Calculated properties

- Cs4IrRhBr10 (I4/mmm): PBEsol (remark: doubtful: the cell and its end members may not have kept one structure) alloy formation enthalpy from the P4/mmm parent compounds Cs2RhBr5 and Cs2IrBr5 -2.596 meV atom⁻¹